Simulation summary

KSnAs (space group #186) by r²SCAN+rVV10 → number of electrons in occupied 4s states per As atom 1.7, occupied As 4s band center relative to the valence band maximum -10.60 eV, number of electrons in occupied 4p states per As atom 3.8, occupied As 4p band center relative to the valence band maximum -2.60 eV
ZrNbNiP (space group P21/m) by DFT (r2SCAN) → ε_2^inter(0.5 eV) 50, ε_2^inter(0.75 eV) 37, ε_2^inter(1 eV) 31, ε_2^inter(1.25 eV) 27, ε_2^inter(1.5 eV) 22, ε_2^inter(2 eV) 19
KPtPS4 (space group #140) by r²SCAN+rVV10 shifted to the HSE06 gap → n(0) 2.15, high-frequency dielectric constant 4.62, index of refraction n for 589 nm light 2.24, long-wavelength birefringence 0.456, birefringence Δn at 589 nm 0.547, V_d 16
VWMo (space group C2/m) by DFT (r2SCAN) → mean Bader charge on vanadium atoms 0.75 e, mean Bader charge on tungsten atoms -0.53 e, mean Bader charge on molybdenum atoms -0.22 e
Rh7Bi4S4 (space group C2/m) by DFT (r2SCAN) → mean Bader basin volume V_Bader of Rh 16.9 Å³, mean Bader basin volume V_Bader of Bi 24.2 Å³, mean Bader basin volume V_Bader of S 18.3 Å³
Na2ZnB2O5 (space group C2/c) by r²SCAN shifted to the HSE06 gap → refractive index (589 nm, 42° from c) 1.52, index of refraction at 589 nm along a principal axis tilted 35° from a 1.57, n_b(589 nm) 1.59
KEuP3O9 (space group #188) by DFT (r2SCAN) → ab-plane effective electron mass 0.52 mₑ, effective mass of electrons along the crystallographic c axis 0.57 mₑ
FeRuRh3 (space group #11) by DFT (r2SCAN) → atomic volume 13 Å3/atom